First-principles data

MgAs₂O₆ in P4₂/mnm; PBE0@PBE; calculated band-gap energy: 3.2 eV
HfTiZr₂O₈ in P-42m, -1.5% [001] uniaxial strain; PET-MAD-S 1.6 (machine-learned potential); cell volume per atom: 11 Å³/atom
2H-aluminium phosphide; GGA-PBEsol (remark: without LO-TO splitting); highest optical phonon frequency at Γ: 433 cm⁻¹
CuMn₄FeS₈ in F-43m; LDA; magnetic moment: 0.5 μB per atom